Calculated properties

r2SCAN+rVV10 gives COF2 (space group P-421m, No. 113) a net magnetic moment μ of 0.00 Bohr magnetons per atom.
r2SCANh gives Cu3PSe2S2 (space group Pmn21, No. 31) an average volume per atom of 18.7 Å^3/atom.
r2SCAN+rVV10 predicts that the (0001) surface of CaZr4S8 (space group R-3m) has a specific surface energy of 0.48 J/m^2.
r2SCAN meta-GGA gives a Fe4Ni5Zn(001) slab (space group Pmmm, No. 47) a specific surface energy of 1.96 J/m^2.